DFT results

EAM (force field) gives Ni2Co5CuAl8 (#38) a highest phonon frequency at q = 0 for the cell used in the calculation of 343.0 cm-1. PET-MAD-S 1.6 (machine-learned potential) gives FrCsKNbO4 (#82) a highest phonon frequency at q = 0 for the cell used in the calculation of 769.6 cm-1. GGA-PBEsol gives Cs2SnBr3ClI2 (#42) a highest phonon frequency at q = 0 for the cell used in the calculation of 259.9 cm-1 and an energy relative to the composition-weighted average of Cs2SnBr4I2 and Cs2SnCl4I2 in their I4/mmm forms of 1.463 meV per atom. r2SCAN meta-GGA gives Sn3SiO8 (#10) a highest phonon frequency at q = 0 for the cell used in the calculation of 863.2 cm-1.